DFT results

- HfZrO4 (space group I41/a): WC ΔE_mix vs. P42/nmc HfO2 and P42/nmc ZrO2 0.111 meV atom⁻¹